Task: estimate the ωB97M-V//ωB97X-D3(BJ) result for the gas-phase proton-transfer reaction Ru(NH₂)F₄ + NH₃ → Ru(NH₂)₂F₃ + HF (remark: this method missed its lab check on activation energies).
Answer: enthalpic barrier at 298 K from infinitely separated reactants along the doublet reaction path -40.3 kJ mol⁻¹

Q: What does TASK on r²SCAN geometries give for Sn-substituted GaSb (F-43m, 3.12% Sn occupancy on the Sb site, 5.5×10²⁰ cm⁻³) (periodic array of neutral dopants, at the undoped r2SCAN+rVV10 lattice, no spin-orbit coupling) (remark: not checked against measurements)?
A: The Fermi energy measured down from the top of the valence band in the dopant-free host with as many holes and a uniform neutralizing background is 0.272 eV.

Q: What does r²SCAN+rVV10 give for the reaction N-H* + WF6 → N-WF5* + HF (first ligand exchange) on TiN(111), with a full layer of NH in the places of the next N (0.93 nm² cell)?
A: The r(W-N), bond formed, in the product geometry is 2.07 Å.

Q: What does ωB97X-D3(BJ) give for the reactant complex of the gas-phase protolysis SiH(N(CH3)2)3 + HCl → SiHCl(N(CH3)2)2 + HN(CH3)2 (singlet)?
A: The H–N distance (bond formed in the reaction) is 1.14 Å and the MBO of the H–N bond that forms in the reaction is 0.60.